Computed values

Task: estimate the r2SCAN+rVV10 result for Ag8In7TcTe8Se8 (C2).
Answer: bulk modulus 49 GPa

Q: What does r2SCAN+rVV10 give for V2P3O10 (P21/m)?
A: The bulk modulus is 127 GPa.

Task: estimate the DFT-r2SCAN result for the Y-Fe compound YFe2 (P6_3/mmc).
Answer: bulk modulus 83 GPa

Q: What does DFT-r2SCAN give for the Ti-Mo-Os compound Ti8Mo2Os (C2/m)?
A: The bulk modulus is 153 GPa.

Task: estimate the r2SCAN+rVV10 result for RbSrNb2O6 (P4/mmm).
Answer: bulk modulus 197 GPa

Q: What does DFT-r2SCAN give for the Ca-Sc-Ti-Rh compound CaSc2Ti2Rh5 (P4/mmm)?
A: The bulk modulus is 138 GPa.

Q: What does DFT-r2SCAN give for Ruddlesden-Popper SrHo2Al2O7?
A: The bulk modulus is 194 GPa.

Q: What does DFT-r2SCAN give for Ba4Co3O10 (Cmce)?
A: The bulk modulus is 108 GPa.

Q: What does DFT-r2SCAN give for Ca2Fe2O7 (Fd-3m)?
A: The bulk modulus is 164 GPa.

Task: estimate the DFT-r2SCAN result for the Y-Ag-Tl compound Y6Ag5Tl (Cmmm).
Answer: bulk modulus 71 GPa

Q: What does DFT-r2SCAN give for niobium gallium silicide (Nb5GaSi2) (I4/mcm)?
A: The bulk modulus is 194 GPa.

Task: estimate the r2SCAN+rVV10 result for lanthanum osmium palladium antimonide (La16OsPd15Sb32) (I-42m).
Answer: bulk modulus 72 GPa

Q: What does DFT-r2SCAN give for D019 Fe3Ge (P6_3/mmc)?
A: The bulk modulus is 141 GPa.

Task: estimate the DFT-r2SCAN result for Co2Si (P-62m).
Answer: bulk modulus 220 GPa

Task: estimate the DFT-r2SCAN result for Ho2GaSe (Cmcm).
Answer: bulk modulus 82 GPa

Task: estimate the r2SCAN+U result for Ni2CoTi3(PO4)6 (R3).
Answer: bulk modulus 141 GPa